compound  symmetry  case  theory  average nearest-neighbor distance ⟨dNN⟩ [Å]  distance from niobium to the closest atom in its first coordination shell [Å]  maximum distance from Nb to its first-shell neighbors [Å]
δ′-NbN  P63/mmc  +3% uniaxial strain along [11-20], other dimensions held  DFT (r2SCAN)  2.214  2.214  2.239